Computed values

With DFT-r2SCAN, we obtain for trisilicon tetranitride (P63/m, #176) (β-Si3N4-type phase, compressive loading in the [0001] direction, remaining stresses relaxed to zero) (remark: past the first instability in r2SCAN) a transverse strain along [2-1-10] at 12% compressive strain of 2.0 %, a transverse strain along [2-1-10] at 14% compressive strain of 2.3 %, a transverse strain along [2-1-10] at 16% compressive strain of 2.6 %, a transverse strain along [2-1-10] at 18% compressive strain of 2.9 %, a transverse strain along [2-1-10] at 20% compressive strain of 3.0 % and a transverse strain along [2-1-10] at 22% compressive strain of 3.4 %. With RPBE on r2SCAN geometries, we obtain for Fe on Cu's site in CuAl2 (I4/mcm) (remark: not checked against measurements) a defect formation energy of dissolved Fe, chemical potentials fixed by bulk Fe and bulk Cu of -0.14 eV. Calculations on the reaction OH* + PhCOOH → C7H5O2* + H2O (PhCOOH = benzoic acid) on OH-terminated amorphous Al2O3 (7.2 OH nm⁻²) (cell footprint 1.11 nm², gas pressure set to 10 Pa) with transition-state theory on rev-vdW-DF2//r2SCAN+rVV10 (remark: this method missed its lab check on sticking probabilities; a lower path may exist; an unconfirmed saddle; includes a surface proton's move; one patch of a glass that a learned potential made; other bonds change too; the slab has a lower form; with estimated vibrations) yield a log10 of the site-normalized net reaction rate in s⁻¹ at 150 °C, with competing channels neglected of 4.4, a log10 of the site-normalized net reaction rate in s⁻¹ at 250 °C, with competing channels neglected of 4.3, a log10 of the site-normalized net reaction rate in s⁻¹ at 350 °C, with competing channels neglected of 4.3 and a log10 of the site-normalized net reaction rate in s⁻¹ at 450 °C, with competing channels neglected of 4.2. Calculations on the gas-phase dissociation CoO(OH)⁺ → CoO⁺ + OH with ωB97M-V//ωB97X-D3(BJ) (remark: not checked against measurements; a ground state's spin is unsure; spin-contaminated) yield a 0 K dissociation energy of 2.06 eV. With PBEsol + Boltzmann transport with a constant mean free path, we obtain for Heusler AgAuZn2 (r2SCAN-optimized geometry) (remark: the same calculation in r2SCAN missed its lab check) an ordinary RH (295 K, B → 0) of 0.507 ×10⁻¹⁰ m³/C. With DFT-r2SCAN, we obtain for an O atom (bonded to 2 Ga and 1 Zn; 3.04 Å from the defect) at an O vacancy (charge +2; the missing O was bonded to 1 Ga and 3 Zn; nearest metals Zn at 2.1 Å, Ga at 2.3 Å, Zn at 2.5 Å, Zn at 2.6 Å and Zn at 3.1 Å) in amorphous indium gallium zinc oxide with an atomic ratio of In:Ga:Zn = 1:3:6 (remark: not checked against measurements; a learned potential made the glass; includes a lasting rearrangement of the glass; without the cell's charged background, about 0.2 eV higher per unit of positive charge; with the core hole its sign may differ) an O 1s binding energy shift in the initial-state approximation, relative to the O mean in the pristine film of 0.23 eV and an initial-state chemical shift of the O 1s XPS binding energy from the same atom's defect-free value of 0.13 eV. With r2SCAN on r2SCAN+rVV10 geometries, we obtain for intact adsorbed AlMeCl2 on clean Si(100)-p(2×2) with buckled dimers (surface coverage 0.85 nm⁻²) (remark: at best metastable, as a reacted form is lower) a vacuum-level shift upon adsorption (vs. the adsorbate-free surface) of -0.45 eV. With r2SCAN-D4//ωB97X-D3(BJ), we obtain for gaseous CoOF (name: fluorooxocobalt) (remark: not checked against measurements; the double hybrid and the other functionals disagree) a first vertical ionization energy of 11.52 eV. With r2SCAN ΔSCF on r2SCAN+rVV10 geometries, we obtain for a C atom (bonded to H and 2 C, and to 2 W of the surface; one of 2 alike) of intact adsorbed (2,4-dimethylpentadienyl)(ethylcyclopentadienyl)ruthenium on bare W(110) (coverage 0.88 per nm²) (remark: its lab check passed, but had no case like this; partly dissociated, with a bond stretched by over 18%) a C 1s core-level binding energy (CLBE, Fermi-level reference, aligned to one measured peak) of 284.35 eV. Calculations on an O atom (bonded to 1 In and 2 Ga at 1.81 to 2.08 Å) in low-density amorphous InGaZnO4 (4.75 g/cm³) (defect-free quenched configuration #4) with LAK on r2SCAN geometries (remark: such values missed their lab check; a learned potential made the glass) yield a nuclear quadrupole coupling constant C_Q of ¹⁷O of 3.67 MHz. Calculations on the gas-phase reaction Te(SMe)2 → Te(SMe) + SMe with CCSD(T)//PBE0-D3(BJ) (remark: not checked against measurements) yield a bond dissociation enthalpy at 298 K of 206.6 kJ mol⁻¹. With optB88-vdW//r2SCAN+rVV10, we obtain for the reaction [C8H11O2Si]* + Ru(tmm)(CO)3 → [C8H11O2Si]Ru(tmm)(CO)2* + CO (Ru(tmm)(CO)3 = tricarbonyl(trimethylenemethane)ruthenium) at a full inhibitor layer of trimethoxy(phenyl)silane (bound by SiPh(OMe)3 + H* → SiC8H11O2* + CH4O; 2.1 per nm²), less one molecule per cell, on OH-terminated amorphous SiO2 (4.1 OH nm⁻²) (simulation cell cross-section 1.45 nm²) (remark: not checked against measurements; one patch of a glass that a learned potential made; the reference layer relaxed to a lower form; the separated products may be too high; the slab has a lower form) an energy of the separated products relative to the separated reactants of 1.11 eV.